Simulation summary

Crystal & Space group & Case & Functional & Remark & Electron effective mass [m_e] \\
\hline
rocksaline MoMgN$_2$ & - & +3% (0001) biaxial strain & r²SCAN & - & 0.53 \\
NbTl$_2$O$_3$F & No. 107 & [100] axis strained by -1.5%, remaining dimensions unchanged & SCAN+rVV10 & doubtful & 0.47 \\
Ag$_2$BaSiS$_3$Se & No. 35 & - & HSE06 & - & 0.23 \\
B$_6$As$_5$Sb & No. 8 & +2% (001) biaxial strain & GLLB-SC & - & 0.30 \\